Calculated properties

formula	case	theory	remark	result
the reaction cyclo[CH(O)CHCHCHCHCH]* + O* → cyclo[CCHCH(O)CHCHCH]* + OH* on Ir(111)	-	optB88-vdW//rev-vdW-DF2	the same calculation in rev-vdW-DF2 missed its lab check	activation barrier from the separately adsorbed reactants 1.80 eV
COOH/Ni(111) adsorption system	-	rev-vdW-DF2	-	shortest bond from adsorbate O to surface Ni 1.99 Å; shortest bond from adsorbate C to surface Ni 1.85 Å; longest O-C bond length within the adsorbate 1.34 Å; O-H bond length within the adsorbate 0.98 Å
β-Si3N4(0001) with 6.0 OH and 6.0 NH per nm²	reaction O-[C3H9Si]* + Hf(NMe2)4 → O-Hf(NMe2)3* + [C3H9Si]NMe2 (Hf(NMe2)4 = tetrakis(dimethylamido)hafnium) at a full inhibitor layer of (dimethylamino)trimethylsilane (bound by SiMe3(NMe2) + H* → SiC3H9* + C2H7N; 2.0 per nm²), less one molecule per cell,, 1.50 nm² cell	r2SCAN+rVV10	not checked against measurements; an unconfirmed saddle; the slab has a lower form	transition-state energy (relative to the separated reactants) 1.18 eV; activation barrier (from the adsorbed state) 2.55 eV
gas-phase dissociative electron attachment e⁻ + TiCp(OH) → Ti(OH)⁻ + Cp	-	ωB97M-V//ωB97X-D3(BJ)	not checked against measurements	thermochemical threshold energy at 0 K 3.73 eV